Simulation summary

At the HISS level, interstitial O near the SiO2/4H-SiC interfaces on both polar faces (SiO2/4H-SiC(000-1) C-face interface 2, 5.0 Å into the amorphous SiO2, neighbours 2 Si at q = 0 and 2 Si at q = -2) (remark: one site in one model; its depth differs with its charge; the same calculation in HSE06 missed its lab check) shows a Fermi level above the 4H-SiC VBM at which charge states 0 and -1 have equal formation energy of 2.40 eV.